DFT results

## CN (Pnnm), (010) biaxial strain, ε = -0.5%
GGA-PBEsol results
energy relative to the unstrained cell: 1.066 meV/atom
mean in-plane stress, positive in tension: -5.187 GPa

## Cd6SeS3Te2 (C2), shear strain of +1.2% between the [100] and [010] directions
Stillinger-Weber (force field) results
energy relative to the unstrained cell: 0.435 meV/atom
shear stress: 0.416 GPa

## TiS3 (Cmcm), +1.5% (010) biaxial strain, out-of-plane dimension fixed
r²SCAN+rVV10 results
energy relative to the unstrained cell: 4.197 meV/atom
mean in-plane stress, positive in tension: 2.295 GPa

## Ca6S5Se (C2/m), uniaxial [100] strain of -3%
MACE-MPA-0 (machine-learned potential) results
energy relative to the unstrained cell: 5.859 meV/atom
uniaxial stress, positive in tension: -2.587 GPa

## Na2AsPS4 (P1), uniaxial [001] strain of -1%
GGA-PBEsol results
energy relative to the unstrained cell: 0.118 meV/atom
uniaxial stress, positive in tension: -0.163 GPa

## Zn2PN3 (Cmc2_1), uniaxial [100] strain of +1%
PET-OMat-S (machine-learned potential) results
energy relative to the unstrained cell: 0.816 meV/atom
uniaxial stress, positive in tension: 2.435 GPa

## CdZn4Se4Te (R3m), (11-20) biaxial strain, ε = -0.8%
SOGGA results
energy relative to the unstrained cell: 1.087 meV/atom
mean in-plane stress, positive in tension: -0.815 GPa

## wurtzite MgSe (P63mc), -1.5% biaxial strain in the (10-10) plane
PBEsol+D3(BJ)+SOC results
energy relative to the unstrained cell: 2.100 meV/atom
mean in-plane stress, positive in tension: -0.858 GPa

## Rh4Sn3Pb5 (P-43m), +2.4% uniaxial strain along [110], other dimensions held
r2SCAN meta-GGA results
energy relative to the unstrained cell: 4.545 meV/atom
uniaxial stress, positive in tension: 2.554 GPa

## Pt5Au (P4/mmm), (001) biaxial strain, ε = -2.4%
r2SCAN meta-GGA results
remark: doubtful
energy relative to the unstrained cell: 12.54 meV/atom

## CsSrCO3F (P-6m2), (11-20) biaxial strain, ε = +1.5%
r²SCAN+D3(BJ)-ATM results
energy relative to the unstrained cell: 2.216 meV/atom
mean in-plane stress, positive in tension: 1.319 GPa

## ScAlN2 (R-3m), (0001) biaxial strain, ε = +1%
r²SCAN-L results
energy relative to the unstrained cell: 3.039 meV/atom
mean in-plane stress, positive in tension: 5.570 GPa

## cinnabar (HgS) (P3_221), -4.5% (10-10) biaxial strain, out-of-plane dimension fixed
rev-vdW-DF2 results
remark: doubtful: two programs disagree under rev-vdW-DF2
energy relative to the unstrained cell: 21.48 meV/atom
mean in-plane stress, positive in tension: -3.654 GPa

## WSTe (R3m), -1.5% biaxial strain in the (0001) plane, other dimensions held
optB88-vdW results
energy relative to the unstrained cell: 6.971 meV/atom
mean in-plane stress, positive in tension: -3.410 GPa

## Ca3MgO4 (Cmmm), uniaxial [001] strain of +1.6%
r²SCAN+D3(BJ) results
energy relative to the unstrained cell: 1.977 meV/atom
uniaxial stress, positive in tension: 3.136 GPa

## Cd4HgS4Te (Imm2), (001) biaxial strain, ε = -1%
PET-OMat-S (machine-learned potential) results
energy relative to the unstrained cell: 0.784 meV/atom
mean in-plane stress, positive in tension: -0.447 GPa